Cu (Fm-3m), In-Pt pair (In on Cu's site and Pt on Cu's site), 108-site supercell / PBEsol on rescaled r2SCAN geometries (remark: not checked against measurements; only an order of magnitude, with no vibrational entropy) / base-10 logarithm of the mass-action constant for pair formation at 100 °C (dilute solution, concentrations per host atom) 1.9 / base-10 logarithm of the mass-action constant for pair formation at 400 °C (dilute solution, concentrations per host atom) 1.8